| Formula | System | Functional | Remark | Defect-induced Ti 2p BE shift in the initial-state approximation (one atom, 1.7 Å from the defect center) [eV] | Defect-induced Hf 4f BE shift in the initial-state approximation (one atom, 2.1 Å from the defect center) [eV] | Defect-induced Hf 4f BE shift in the initial-state approximation (one atom, 2.8 Å from the defect center) [eV] | Initial-state O 1s core-electron binding energy shift (ΔCEBE) induced by the defect on one atom lying 2.8 Å from its centre, the lower in value of 2 classes at that radius [eV] | Initial-state ΔBE(O 1s) due to the defect (single atom, higher ΔBE of 2 site types 2.8 Å from defect center) [eV] | Defect-induced N 1s BE shift in the initial-state approximation (one atom, 2.9 Å from the defect center) [eV] |
|---|---|---|---|---|---|---|---|---|---|
| amorphous HfO₂ capacitor with TiN(001) electrodes and 5.2 excess O atoms per nm² | N on O's site (2.1 Å into the amorphous HfO2 from the electrode's outer plane; nearest its centre are N at 0.0 Å, Ti at 1.7 Å and Hf at 2.1 Å) in a stack | PBEsol on r2SCAN geometries | atoms' shifts narrowly missed their lab check; one small model of the interface; the stack has a lower, rebuilt form | -1.01 | -0.17 | -0.07 | -0.14 | 0.00 | 0.06 |